Simulation summary

Within HSE06 hybrid DFT, a neutral missing O atom (next to 1 Hf and 1 Zr) in Ba3Hf2ZrO9 in P-3m1, trigonal (simulation box of 45 atoms) is found to have a calculated largest energy gap near the Fermi level of 3.570 eV and a calculated HOMO-LUMO gap of 1.332 eV.